Calculated properties

With DFT (r2SCAN), we obtain for a freestanding [110]-oriented nanowire, 1.54 nm in diameter, of Nb (Im-3m, #229) (48 atoms per unit cell) (remark: this method missed its lab check on elements' work functions; magnetic here, unlike the bulk, perhaps spuriously) an electron work function of 3.78 eV.
Calculations on a vanadium dopant on a carbon site in β-SiC (defect charge +1, 2S = 2, off-center V (vacancy-interstitial-like geometry), n<sub>def</sub> = 1×10²⁰ cm⁻³, phonon-carrier scattering not included) with PBEsol (partly with r²SCAN force constants) + T-matrix and Boltzmann transport (remark: the same calculation in r2SCAN missed its lab check on dopants that give free carriers; the defect's scattering is probably a little low; leaves out scattering by the defect's spin or reorientation; may not be converged in the phonon mesh; sensitive to a small gap between the defect's levels) yield a κ<sub>L</sub> (300 K, defect IFC perturbation only) of 157 W/(m K).
With ωB97M-V//r²SCAN+rVV10, we obtain for the reaction Fe* + 3 Hhfac(g) → Fe vacancy holding 3 H + Fe(hfac)3(g) at a top Fe atom (originally bonded to 5 O) on adsorbate-free α-Fe<sub>2</sub>O<sub>3</sub>(01-12) (in-plane supercell area: 1.35 nm2) (remark: r2SCAN+rVV10 missed its lab check on which materials etch; another spin state is close in energy) an overall reaction energy per removed atom of -2.17 eV.
Calculations on ZnS in the B4 (wurtzite) structure (stress-free, uniform polarization reversal through the layered hexagonal structure) with DFT (LDA) (remark: not checked against measurements) yield a polarisation switching barrier of 361.6 meV per formula unit.